DFT results

Calculations on Rb2InScS4 [P2/m] (keeping the Rb2YScS4 lattice) with DFT-r2SCAN yield a static dielectric constant of 14.9.
Calculations on NaIrSe2 [R3m] with evGW0@r2SCAN yield a calculated smallest direct gap of 1.446 eV.
Calculations on ScRh2NiB [P4/mmm] with DFT (LDA) yield a density of states within about 0.2 eV of the Fermi level of 0.058 states/eV per atom.
Calculations on ZnAl2SeS3 [Cm] with DFT-r2SCAN yield a mean distance from Se to its 3 nearest neighbours of 2.410 Å and a mean distance from S to its 3 nearest neighbours of 2.298 Å.
Calculations on Ti2SSe2Te [P3m1] with rMS-RPBEl yield a density of states within about 0.2 eV of the Fermi level of 0.326 states/eV per atom.
Calculations on NaHgInBr6 [P312] with DFT-PBEsol yield a lowest optical phonon at the zone centre (negative if imaginary) of 23.15 cm⁻¹, a mean electronic relative permittivity of 4.156 and a long-wavelength refractive index (mean over directions) of 2.039.
With rVV10, we obtain for rocksalt HfC (+1% [110] uniaxial strain) a volume of 12.9 Å³/atom.
With MACE-MPA-0 (machine-learned potential), we obtain for TiRuGe [P-62m] (remark: doubtful: it relaxed to a cell whose proportions differ from the given one's by over 8%) a lowest optical phonon at the zone centre (negative if imaginary) of 78.01 cm⁻¹.
Calculations on HfZrRu2Bi2 [P-4m2] with DFT-PBEsol yield a lowest optical phonon at the zone centre (negative if imaginary) of 70.14 cm⁻¹.
Calculations on Al4N3P [P3m1] (at p = 3 GPa) with r2SCAN+rVV10 yield a calculated band gap of 0.00 eV.
With r2SCAN+SOC, we obtain for HfZrCS [P6_3mc] a formation energy of -1.56 eV/atom.
Calculations on CaCuMnGe2 [I-4m2] with DFT-PBEsol yield a lowest optical phonon at the zone centre (negative if imaginary) of 94.59 cm⁻¹.
With r2SCAN+SOC, we obtain for MgTaIr2 [I4/mmm] a volume of 15.4 Å³/atom.
With vdW-DF2, we obtain for SrAlSiP3 [P2_1] a formation energy of -0.76 eV/atom.
Calculations on BaPd2P2 [P4/mmm] with HSE03+SOC yield a volume of 21.0 Å³/atom.
Calculations on Ti2Ge [I4/mcm] with rev-vdW-DF2 yield a lowest optical phonon at the zone centre (negative if imaginary) of 108.7 cm⁻¹.